According to BLYP, MoW₂Si₆ (#21) ((001)-plane biaxial strain: +1%) has a calculated band gap of 0.00 eV.